Computed values

Q: What does r2SCAN on r2SCAN+rVV10 geometries give for the adsorbed product of the step O-H* + SiPh(OMe)3 → O-Si(OMe)3* + C6H6 on (101) face of alpha-cristobalite SiO2 carrying 4.9 hydroxyls per square nanometre as single silanols (coverage 0.61 per nm²) (remark: the product may have lower forms)?
A: The adsorbate-induced VL shift vs. the surface before adsorption is -0.50 eV.

Q: What does CCSD(T)//ωB97X-D3(BJ) give for Be⁺ production in the gas phase through e⁻ + BeI → Be⁺ + I + 2e⁻ (remark: not checked against measurements)?
A: The thermochemical threshold Eth(0 K) is 11.47 eV.